First-principles data

Q: What does OFR2 give for a neutral Al-on-I antisite (next to 5 La) in La3Al2I2 (space group P-1) (28-atom cell, from the pure elements) (remark: doubtful: it includes the strain energy of another functional's geometry)?
A: The defect formation enthalpy ΔHf is 3.8 eV.

Task: estimate the LAK result for a neutral W vacancy in cubic Zn4WHf (space group F-43m, #216) (24-atom cell, from the pure elements) (remark: doubtful: it includes the strain energy of another functional's geometry).
Answer: defect formation enthalpy ΔHf 1.2 eV

Task: estimate the DFT-r2SCAN result for Sn substituting for Pt in Pt2Si (space group I4/mmm) (1 in 16).
Answer: a-axis length 3.962 Å, unit-cell edge length c 6.052 Å, average nearest-neighbor distance at the 10-coordinate dopant site 2.767 Å and volume change per atom 2.521 %

Q: What does PBEsol+SOC give for the (110) surface of NiAu2 (space group I4/mmm) (4.0 Å film)?
A: The E_surf is 1.6 J m-2.